Simulation summary

Formula  Symmetry  Case  Theory  Remark  Result
GaZn2Ru4Ge  P4/mmm  -  vdW-DF3-opt1  -  density of states within about 0.2 eV of the Fermi level 1.087 states/eV per atom
Cu5V  Cmmm  -  HSE06  not the ground state; doubtful: the cell isn't fully relaxed  density of states within about 0.2 eV of the Fermi level 0.253 states/eV per atom; spin polarisation near the Fermi level -35.63 %; largest spin moment on one atom 2.447 μB
NbAsS  Immm  -  r2SCAN+D3(BJ)+SOC  -  density of states within about 0.2 eV of the Fermi level 0.775 states/eV per atom
η-Sn4Au  Ccce  (010) biaxial strain, ε = -1.6%  AM05  -  density of states within about 0.2 eV of the Fermi level 0.429 states/eV per atom; mean in-plane stress, positive in tension -1.181 GPa
Sc6Mg2C  Fm-3m  in the Mg2Sc6O lattice  r2SCAN+rVV10  -  density of states within about 0.2 eV of the Fermi level 0.995 states/eV per atom
Hf3TaCN3  Pmmm  -  MS0  -  density of states within about 0.2 eV of the Fermi level 0.292 states/eV per atom
Pt6MoTi  P4/mmm  -  PBEsol  -  density of states within about 0.2 eV of the Fermi level 0.940 states/eV per atom; spin polarisation near the Fermi level 45.27 %; shear modulus (Hill average) 111.8 GPa; Young's modulus (Hill average) 295.3 GPa; elastic constant C11 378.3 GPa; elastic constant C12 218.2 GPa
InMgSrLa  F-43m  -  LDA  -  density of states within about 0.2 eV of the Fermi level 0.704 states/eV per atom; mean Fermi velocity 3.026 10⁵ m/s
FeCoScGe2  I-4m2  -2.25% biaxial (001) strain at constant perpendicular cell length  rMS-RPBEl  -  density of states within about 0.2 eV of the Fermi level 0.523 states/eV per atom; energy relative to the unstrained cell 16.57 meV/atom; mean in-plane stress, positive in tension -7.663 GPa
TiNbN  P31m  -  r2SCAN+rVV10  -  density of states within about 0.2 eV of the Fermi level 0.398 states/eV per atom
Pd3Zr  Pm-3m  -  PBEsol  -  density of states within about 0.2 eV of the Fermi level 0.398 states/eV per atom; mean Fermi velocity 2.595 10⁵ m/s; Drude plasma energy (mean over directions) 2.593 eV; resistivity times mean free path, ρλ (mean over directions) 40.54 10⁻¹⁶ Ω m²
Pt3Ca2Si  R-3m  -  MS2  -  density of states within about 0.2 eV of the Fermi level 0.458 states/eV per atom
Sr3ZnMg3Si2  P-62m  -  PBEsol+D3(BJ)  -  density of states within about 0.2 eV of the Fermi level 0.751 states/eV per atom
CoHfGe2  P4/nmm  (110) biaxial strain, ε = +4.5%  PBEsol  -  density of states within about 0.2 eV of the Fermi level 0.568 states/eV per atom; energy relative to the unstrained cell 53.36 meV/atom; mean in-plane stress, positive in tension 11.31 GPa
AlTi4  I4/m  -  r2SCAN  -  density of states within about 0.2 eV of the Fermi level 1.219 states/eV per atom; Drude plasma energy (mean over directions) 2.906 eV; Drude plasma energy (in the basal plane) 3.063 eV; Drude plasma energy (along c) 2.565 eV; resistivity times mean free path, ρλ (mean over directions) 12.75 10⁻¹⁶ Ω m²; resistivity times mean free path, ρλ (in the basal plane) 11.55 10⁻¹⁶ Ω m²
BiZn4CsAs2  P4/mmm  at p = 1.5 GPa  PBEsol  -  density of states within about 0.2 eV of the Fermi level 0.169 states/eV per atom
Zr4Ga2CN  P-3m1  -  SCAN+rVV10  doubtful: the average over energy may be far from the value at the Fermi level itself, and can even change the other way  density of states within about 0.2 eV of the Fermi level 0.332 states/eV per atom
YInGa  P3m1  -  AM05  -  density of states within about 0.2 eV of the Fermi level 0.409 states/eV per atom; mean Fermi velocity 6.188 10⁵ m/s
W5V3  P4/mmm  -  r2SCAN  -  density of states within about 0.2 eV of the Fermi level 0.515 states/eV per atom
Sn2CdAs2  R-3m  -  rVV10  -  density of states within about 0.2 eV of the Fermi level 0.316 states/eV per atom
Pt2Cu  C2/c  on the lattice of Al2Cu  r2SCAN+SOC  -  density of states within about 0.2 eV of the Fermi level 1.128 states/eV per atom
Ra2LaMoO6  Fm-3m  -  r2SCAN  -  density of states within about 0.2 eV of the Fermi level 0.412 states/eV per atom; shear modulus (Hill average) 58.09 GPa; Young's modulus (Hill average) 152.3 GPa; elastic constant C11 255.3 GPa; elastic constant C12 73.78 GPa; elastic constant C44 42.74 GPa
AlTiIrTa  F-43m  -  MS2  not the ground state  density of states within about 0.2 eV of the Fermi level 0.438 states/eV per atom; mean Fermi velocity 2.486 10⁵ m/s; spin polarisation near the Fermi level 1.74 %; largest spin moment on one atom 1.659 μB
IrW3  Pm-3n  in the Cr3Ir lattice  r2SCAN+SOC  -  density of states within about 0.2 eV of the Fermi level 0.659 states/eV per atom